K2CdThTe2S2 (space group P2/m, monoclinic) by r²SCAN+D4 -> mean electron effective mass 0.56 electron masses
Cu2ZnHfSe4 (space group I-42m, tetragonal) by r2SCAN (remark: doubtful) -> mean electron effective mass 0.58 electron masses
Ba2SF2 (space group P-3m1) by AM05 -> mean electron effective mass 0.77 electron masses
HgGaI4 (space group P-1, triclinic) by HSE06+D3(BJ) (remark: doubtful) -> mean electron effective mass 1.26 electron masses
GaMoO4F (space group P4/nmm, tetragonal) by HSE12s -> mean electron effective mass 1.40 electron masses
Ba2GaSbO6 (space group Fm-3m, cubic) by r2SCAN -> mean electron effective mass 0.18 electron masses
In4BP5 (space group I-4m2, tetragonal) by r2SCAN (remark: doubtful) -> mean electron effective mass 0.16 electron masses
La2PdZnO6 (space group R-3) by TASK -> mean electron effective mass 1.56 electron masses
Na2PbHgCl6 (space group R3, rhombohedral) by LDA -> mean electron effective mass 0.96 electron masses
GdSiO (space group C2/m, monoclinic) by PBEsol (remark: doubtful) -> mean electron effective mass 0.49 electron masses
Sb2ScAlO6 (space group R3m) by HLE17 -> mean electron effective mass 0.66 electron masses
Cs2PbCl3I (space group I4mm, tetragonal) by TASK -> mean electron effective mass 0.39 electron masses
BaCaH2N2 (space group I41md) by PBEsol -> mean electron effective mass 0.31 electron masses
AlAsO4 (space group I41/amd, tetragonal) by HSE06 -> mean electron effective mass 0.35 electron masses
Pb2Zn3S2Te3 (space group R3m, rhombohedral) by PBEsol -> mean electron effective mass 0.49 electron masses
Ga4SiGeS2 (space group I-4, tetragonal) by mBJ -> mean electron effective mass 0.15 electron masses
Li2ThGeSe2S2 (space group P2/m, monoclinic) by r2SCAN -> mean electron effective mass 0.70 electron masses
Ag2GaAlO4 (space group P-6m2, hexagonal) by PBEsol -> mean electron effective mass 0.45 electron masses
LiBaSF (space group P4/nmm, tetragonal) by HLE16 -> mean electron effective mass 0.91 electron masses
HgAlSBr (space group Cm, monoclinic) by mTASK (remark: doubtful) -> mean electron effective mass 0.40 electron masses
Ag2CoBr4 (space group I-42m) by BEEF-vdW (remark: doubtful) -> mean electron effective mass 6.50 electron masses
Cu2CdI4 (space group I-42m) by rMS-RPBEl -> mean electron effective mass 0.28 electron masses
CaMg3C8 (space group Immm, orthorhombic) by MGGAC -> mean electron effective mass 0.46 electron masses
Mg2GeO4 (space group Fddd) by PBEsol -> mean electron effective mass 0.33 electron masses